Computed values

Q: What does DFT-r2SCAN give for monoclinic BaAg2GeF8 [P2/m]?
A: The minimum Ge–F interatomic distance is 1.80 Å, the minimum Ag–F interatomic distance is 2.36 Å and the minimum Ba–F interatomic distance is 2.64 Å.